Calculated properties

Crystal & Symmetry & Method & m$_{spin}$(U) [μ_B] & measured \\
\hline
L12 UAl$_{3}$ & - & GGA-PBEsol & 1.87 & - \\
UO$_{2}$ & Fm$\bar{3}$m, No. 225 & PBE0 & 1.71 & ordered moment = 1.8 μB (for U, neutron diffraction) \\
Ru$_{2}$USi$_{2}$ & No. 139 & GGA-PBEsol & 1.58 & ordered moment = 0.03 μB (CeCu2Si2 type, for U) \\
USi$_{3}$ & Pm$\bar{3}$m, No. 221 & r²SCAN & 0.00 & - \\
UN & Fm$\bar{3}$m, No. 225 & vdW-DF-cx & 1.02 & ordered moment = 0.75 μB (for U) \\
UO & Fm-3m & AM05 & 1.40 & - \\
tetragonal U$_{3}$Si & - & r²SCAN+rVV10 & 0.51 & - \\
USi$_{2}$ & I4$_{1}$/amd, No. 141 & r²SCAN0 & 2.46 & - \\
UB$_{4}$ & P4/mbm, No. 127 & GGA-PBE & 0.94 & - \\
UAs2 & P4/nmm & RPBE & 1.56 & ordered moment = 1.61 μB (for U, neutron diffraction) \\
AlB2-type UB$_{2}$ & - & AM05 & 0.00 & - \\